| formula | symmetry | case | method | mean electron mass [electron masses] |
|---|---|---|---|---|
| Si3Ge3N8 | R3, no. 146 | under uniaxial strain of +4.5% in the [0001] direction | r2SCAN meta-GGA | 0.32 |
| In2SiGeO7 | Cm, no. 8 | under uniaxial strain of +1.6% in the [001] direction | GGA-PBE | 0.30 |